Calculated properties

## Ca3MnNiO6 [R-3c, rhombohedral]
DFT-PBEsol results
remark: not the ground state
V/N: 11 Å^3/atom